First-principles data

Compound	Space group	System	Method	Remark	Result
monoclinic ZrO2	P21/c	Ga on Zr's site next to interstitial F, charge -2, on the O site with 3 Zr at 2.05 to 2.16 Å, atom: O with 1 Ga at 1.91 Å, 2 Zr at 2.07 to 2.08 Å and 1 F at 2.38 Å, 1.9 Å from the defect	r2SCAN ΔSCF	such values missed their lab check	core-level O 1s binding-energy shift (relative to the same site in the perfect crystal) -0.35 eV; core-level O 1s binding-energy shift (relative to the mean over O's sites in the perfect crystal) -0.57 eV; initial-state part of the O 1s shift (relative to the same site in the perfect crystal) -0.42 eV; final-state (screening) part of the O 1s shift (relative to the same site in the perfect crystal) 0.07 eV
GeTe	No. 160	polar rhombohedral structure, in shear on (11-20) along [-1101], other stresses relaxed	HSE06 on r2SCAN geometries	the structure may change to another form before the highest stress; on a coarse k-mesh that may miss the band edges	band gap (at r2SCAN's highest stress) 0.54 eV